Computed values

- amorphous InGaZnO₄ quenched at 3 K/ps, O atom (bonded to 1 In and 2 Ga; to 2 In and 2 Ga without the defect; 1.80 Å from the defect) at interstitial H (charge -1; as a hydroxyl; nearest metals Ga at 2.4 Å, Ga at 2.4 Å, In at 2.6 Å, In at 2.7 Å and In at 2.9 Å): LAK on r2SCAN geometries (remark: such values missed their lab check; a learned potential made the glass; metals trap two of the electrons, and in HSE06 such forms are almost never as stable as charge +1) quadrupole coupling C_Q of ¹⁷O 2.99 MHz